compound	space group	functional	remark	formation energy [eV per atom]	measured
AlPtS2 (aluminum platinum sulfide)	#166	DFT-PBEsol	-	-0.57	-
Na2PtP2 (sodium platinum phosphide)	#63	DFT (LDA)	-	-0.46	-
ordered Cd0.25Hg0.25Zn0.5S	#82	DFT-HSE06	-	-0.74	-
LaYP2 (lanthanum yttrium phosphide)	#123	DFT-r2SCAN	-	-1.81	-
Cs2BaSn2Te4 (cesium barium tin telluride)	#12	DFT-r2SCAN	-	-1.08	-
MnFe2Ga	Fm-3m	DFT-HSE06	not the ground state; doubtful	0.16	-
Li2InGaSe2Te2	C2	r2SCAN+rVV10	-	-0.87	-
Sr4GeTeI2	P2/m	DFT-r2SCAN	-	-1.58	-
Hg2Cd2Se3Te	P-4m2	PET-OMat-S (machine-learned potential)	-	-0.39	-
ordered Ag2ZnSn0.5Ge0.5S4	#1	DFT-PBEsol	-	-0.40	-
ZrRuFeGe (zirconium ruthenium iron germanide)	#216	DFT-PBEsol	-	-0.48	-
MgSiO3	Ibam	MACE-MPA-0 (machine-learned potential)	-	-2.95	MgSiO3 (Pbca): formation enthalpy -1546 kJ/mol (298 K)
HfW2S6	P-31m	DFT-r2SCAN	doubtful: it includes the strain energy of another functional's geometry	-0.94	-
InAl4NAs4	#44	MS-B86bl	-	-0.40	-
BeHgGe2As4	I-42m	DFT-HSE06	-	-0.10	-
CrB3 (chromium boride)	#166	RPA@r2SCAN	-	-0.22	-